A top Ni atom (originally bonded to 5 Cl) carrying 2 SCH3 (the surface has 2 Cl fewer) on (10-14) NiCl₂ (1.44 nm² cell) was studied in r2SCAN+rVV10, where its Bader atomic charge of Ni equals 1.01 e, its total ligand charge by Bader partitioning equals -0.65 e, its outward relaxation of the Ni atom equals 0.05 Å, its bond length from the Ni atom to its nearest bonded surface atom equals 2.35 Å and its number of surface atoms still bonded to the Ni atom equals 3.